PBE predicts that W4MoRe3 (P-4m2) has a ratio of the density of states at the Fermi level to its mean on the fuller side of 1.05 and a mean density of states on the fuller side of 0.88 per eV per atom.
r²SCAN gives LuOs2 (P63/mmc) a ratio of the density of states at the Fermi level to its mean on the fuller side of 1.27 and a mean density of states on the fuller side of 0.78 per eV per atom.